Simulation summary

Zr3CN2 (P-3m1, no. 164) was studied in DFT-HSE06, where its calculated band gap equals 0.0 eV. Within DFT-HSE06, Na2ZrSnSe4 (P2/m) is found to have a calculated band gap of 0.1 eV.